Simulation summary

tetragonal Ag$_5$SF$_4$ in #87 was studied in HSE06 (remark: doubtful: it includes the strain energy of another functional's geometry), where its E$_f$ equals -0.8 eV atom⁻¹.
Within WC, Ta4VMo in I4/mmm is found to have a calculated E$_g$ of 0.0 eV.
A Fe-on-Pt substitution (site 2 of 4) in tetragonal Pt$_9$Sn$_2$Sb in #123 (substitution level 1/18) was studied in PET-OMat-S (machine-learned potential), where its substitution energy equals 0.5 eV.
Within PBEsol, orthorhombic TiTaAl$_4$ in #63 is found to have a lowest Γ-point phonon frequency excluding acoustic modes (imaginary reported as negative) of 119.7 cm⁻¹.
Within WC, the neutral Y vacancy in hexagonal Y$_3$NiZn$_2$Al$_3$ in #189 (vs. pure elements, 27 atoms/cell) (remark: doubtful: it includes the strain energy of another functional's geometry) is found to have an energy of formation of 3.8 eV.
Within HSE06+D3(BJ), an As-on-Te substitution (site 2 of 2) in trigonal ordered PtSSe$_{0.5}$Te$_{0.5}$ in #156 (substitution level 1/6) (remark: doubtful: it relaxed to a cell whose proportions differ from the given one's by over 8%) is found to have a substitution energy of -0.3 eV.
The (100) surface of tetragonal ZrCoBC in #129 (slab thickness = 5.0 Å) was studied in HSE06, where its work function equals 4.3 eV.
LaPb in I41/amd was studied in PET-OMat-S (machine-learned potential), where its volume per atom equals 32 A^3/atom.
The (10-10) surface of hexagonal Ca$_2$VIr$_3$ in #194 (slab thickness = 4.7 Å) was studied in PET-OMAD-S (machine-learned potential), where its specific surface energy equals 1.5 J m-2.
SnS2 in Fd-3m was studied in HSE06, where its calculated maximum gap around the Fermi energy equals 2.091 eV and its calculated energy gap between occupied and unoccupied states equals 2.091 eV. Measurements on SnS2 (CdI2 type, P-3m1) find a band gap of 2.22 eV (single crystal, 300 K, indirect, allowed transitions, optical absorption).
Within LDA, the (100) surface of orthorhombic Pd$_2$Au$_3$In$_8$ in #65 (slab thickness = 9.2 Å) is found to have a calculated E$_g$ of 0.0 eV.
Within r2SCAN, the (100) surface of orthorhombic ordered Ga$_{0.2}$Al$_{0.8}$As$_{0.2}$Sb$_{0.8}$ in #44 (slab thickness = 6.4 Å) is found to have an ionization potential of 5.2 eV.
Within PBEsol+SOC, orthorhombic V$_2$Cr$_2$Al$_5$ in #71 is found to have a calculated E$_g$ of 0.0 eV.
Within PBEsol, a neutral B vacancy in Fe7NiB4 in Amm2 (36-atom cell, from the pure elements) is found to have an energy of formation of 1.8 eV.
Within HSE06, the neutral Hf vacancy (next to 3 C and 3 N) in rhombohedral Hf$_8$C$_5$N$_3$ in #166 (calculated in a cell of 32 atoms) is found to have an electronic density of states near the Fermi level (within about 0.4 eV) of 0.089 states/eV per atom.
Within r2SCAN, tetragonal BaSc$_2$As$_2$ in #139 is found to have an a-axis lattice constant of 4.439 Å, a lattice parameter c of 13.78 Å, a calculated density of 4.613 g cm⁻³, an average distance from each atom to its closest neighbor of 2.906 Å and a minimum nearest-neighbour distance of 2.718 Å.
The neutral Sn vacancy (site 3 of 3) in monoclinic Sn$_5$HgSe$_6$ in #12 (calculated in a cell of 36 atoms) was studied in LDA, where its electronic density of states near the Fermi level (within about 0.4 eV) equals 0.336 states/eV per atom.
rhombohedral Hf$_3$Ti$_4$C$_7$ in #166 was studied in r2SCAN, where its E$_f$ equals -1.0 eV atom⁻¹.
Within PBEsol, hexagonal Hf$_5$Si$_4$ in #193 is found to have a bulk modulus B of 150 GPa.
Within HISS, hexagonal Ba$_2$Mg$_6$Sn$_3$ in #189 is found to have a calculated E$_g$ of 0.0 eV.
Within r2SCAN, the (001) surface of orthorhombic ZrPtGe in #62 (slab thickness = 11.5 Å) is found to have a specific surface energy of 2.2 J m-2.
Mg2ZnHgSe2Te2 in Amm2 was studied in PBEsol, where its m$_e$* equals 0.09 m_0.
Within HISS, an As-on-Si substitution in hexagonal Lu$_5$Si$_3$ in #193 (8.33% As-doped) is found to have an electronic density of states near the Fermi level (within about 0.4 eV) of 0.377 states/eV per atom.
Within PBEsol, Pd substituting for Au in Zr2AuAl2 in C2/m (8.33% Pd) is found to have an electronic density of states near the Fermi level (within about 0.4 eV) of 0.646 states/eV per atom.